Calculated properties

r²SCAN gives a-In-Ga-Zn-O (In:Ga:Zn = 1:1:4) containing an H_i defect (charge +1 (hydroxyl), O–Zn bond lengths 1.97, 2.08 and 2.21 Å, H to next O 2.02 Å) (remark: a learned potential made the glass; this method's wavenumbers just missed their lab check) an O-H stretching vibration wavenumber without anharmonic correction of 3526 cm⁻¹, an oxygen–hydrogen bond length of 0.976 Å and a H Bader charge of 0.60 e.
harmonic transition-state theory on rev-vdW-DF2 predicts that the decomposition of surface-bound CHCOH to surface-bound CCOH and hydrogen adatom on Rh(211) (remark: this method missed its lab check on barriers) has a log10 of the rate constant of the forward reaction in s⁻¹ at 200 °C of 10.7, a log10 of the rate constant of the forward reaction in s⁻¹ at 300 °C of 11.2, a log10 of the rate constant of the forward reaction in s⁻¹ at 400 °C of 11.6, a log10 k_b (s⁻¹ per site, unit coverages) at 300 °C of 8.0 and a log₁₀ of the surface reaction probability per collision from the gas phase at 300 °C of 0.0.
r²SCAN predicts that a hydrogen interstitial defect neighboring nitrogen on the oxygen site in hafnon (hafnium orthosilicate) (charge 0, C1 symmetry, atom: the defect's N, with 1 H, 1 Si and 2 Hf as neighbours) has an on-site force constant along the stiffest axis (all other atoms fixed) of 48.1 eV/Å², a self-force constant along the middle principal axis with the rest of the lattice frozen of 37.8 eV/Å² and an on-site force constant along the softest direction (all other atoms fixed) of 14.1 eV/Å².
GGA-PBEsol predicts that a (001) SrTiO₃/BaZrO₃ perovskite SL (2 and 2 cation planes in turn, stress-free, space group Pc, pseudocubic axes a ≤ b) (remark: not checked against measurements; omits the quantum motion that keeps real SrTiO3 non-polar) has an average polar displacement of Ti along a of 0.162 Å, a mean polar off-centring of titanium along the b axis of 0.162 Å and a mean Ti polar displacement along the c axis of 0.045 Å.